Formula & Symmetry & Method & Specific surface energy [J m-2] \\
\hline
As4Te4(001) surface & P21/c & r2SCAN+rVV10 & 0.2 \\